[DD-PBE0] CsSrCO3F (P-6m2): theoretical smallest direct gap = 8.169 eV
[rev-vdW-DF2] In2SeS (P-6m2): hole mass (harmonic mean over directions) = 0.153 m_e
[PBEsol+SOC] PuRh2Si2 (I4/mmm), +3% biaxial strain in the (100) plane, other dimensions held (remark: not the ground state): net moment = 1.0 μB per atom
[HISS] MnCl2 (Cmc2_1): net moment = 0.0 μB per atom
[GGA-PBEsol] BaMgAg (P4/nmm): bulk modulus = 25 GPa
[r2SCAN meta-GGA] Pt6Cu8SnPb (P-1), -1.5% biaxial strain in the (001) plane: density of states within about 0.4 eV of the Fermi level = 0.316 states/eV per atom, energy relative to the unstrained cell = 4.570 meV/atom, mean in-plane stress, positive in tension = -3.467 GPa
[GGA-PBEsol] InSe, sheet, +1.6% uniaxial strain along a shortest lattice vector: energy relative to the unstrained cell = 1.213 meV/atom, uniaxial stress, positive in tension = 0.763 N/m
[GGA-PBEsol] vacancy-ordered double perovskite SnCs2Br6 (Fm-3m): lowest optical phonon at the zone centre (negative if imaginary) = 30.31 cm⁻¹, birefringence (extraordinary less ordinary index) = 0.000